{"formula": "ZrSiP₂", "sg": "Pm", "xc": "r2SCAN", "ΔEf [eV per atom]": -0.84}
{"formula": "Cs₄BaCa₃F₁₂", "sg": "Im3̄m", "xc": "r2SCAN", "principal component of the electric field gradient at the cesium site [×10²¹ V/m²]": 4.62, "(Vxx − Vyy)/Vzz at the Cs site": 0.00, "absolute value of eQV_zz/h at the cesium nucleus [MHz]": 0.383, "highest-frequency Cs NQR line [MHz]": 0.082, "principal component of the electric field gradient at the barium site [×10²¹ V/m²]": 0.00, "principal component of the electric field gradient at the calcium site [×10²¹ V/m²]": -3.41}
{"formula": "Mg6Au5As", "sg": "Immm", "xc": "r2SCAN", "bare plasma frequency ωpl [eV]": 5.86, "r.m.s. Fermi speed [×10⁵ m/s]": 8.60, "product of resistivity and mean free path [×10⁻¹⁶ Ω m²]": 13.4, "plasma frequency along the direction where it is lowest [eV]": 5.40, "largest principal plasma frequency [eV]": 6.49, "product of bulk resistivity and mean free path (ρ0λ) along the optimal axis [×10⁻¹⁶ Ω m²]": 10.7}
{"formula": "Ti₃Cu₂Al₄", "sg": "C2/m", "xc": "r2SCAN", "second-order elastic constant C46 [GPa]": 6.2}
{"formula": "Ag₅Ga₂Sn", "sg": "Immm", "xc": "r2SCAN", "N(EF) [per eV per atom]": 0.31}
{"formula": "K₄Zn₂SnSi", "sg": "Amm2", "xc": "r2SCAN", "potassium 3p occupation number per atom": 6.0, "barycentre of the filled part of the K 3p band referenced to the valence band edge Ev [eV]": -15.33, "zinc 3d occupation number per atom": 10, "barycentre of the filled part of the Zn 3d band referenced to the valence band edge Ev [eV]": -7.20, "tin 5s occupation number per atom": 1.7, "barycentre of the filled part of the Sn 5s band referenced to the valence band edge Ev [eV]": -6.59}
{"formula": "CsK₂CuS₂", "sg": "Pnnm", "xc": "r²SCAN+rVV10", "electron density-of-states effective mass [m₀]": 0.52, "CB effective density of states at 300 K [per cm³]": 9.3e+18, "gap to the next-higher conduction band [eV]": 0.86, "hole effective mass [m₀]": 3.7, "valence-band density-of-states effective mass [m₀]": 8.4, "effective density of states in the valence band at 300 K [per cm³]": 6.2e+20}
{"formula": "Zr₂ZnB₂", "sg": "Cmmm", "xc": "r2SCAN", "average imaginary part of the interband relative permittivity (800–2500 nm)": 21}
{"formula": "SrMnRhP2", "sg": "I-4m2", "xc": "r2SCAN", "principal component of the electric field gradient at the strontium site [×10²¹ V/m²]": -2.01, "(Vxx − Vyy)/Vzz at the Sr site": 0.00, "absolute value of eQV_zz/h at the strontium nucleus [MHz]": 14.8, "highest-frequency Sr NQR line [MHz]": 2.47, "principal component of the electric field gradient at the manganese site [×10²¹ V/m²]": 1.57, "(Vxx − Vyy)/Vzz at the Mn site": 0.09}
{"formula": "CaPd₄Al₆", "sg": "P6̄m2", "xc": "r2SCAN", "average Bader volume of Ca [Å^3]": 13.9, "average Bader volume of Pd [Å^3]": 29.1, "average Bader volume of Al [Å^3]": 9.0}
{"formula": "BaSrCu2Ge2", "sg": "P-3m1", "xc": "r2SCAN", "resistivity–mean free path product along the worst axis [×10⁻¹⁶ Ω m²]": 64.9}
{"formula": "La4GaTeS2", "sg": "P2/m", "xc": "r²SCAN+rVV10", "ε2^inter(0.5 eV)": 32, "ε2^inter(0.75 eV)": 31, "ε2^inter(1 eV)": 22, "ε2^inter(1.25 eV)": 16, "ε2^inter(1.5 eV)": 10, "ε2^inter(2 eV)": 6.9}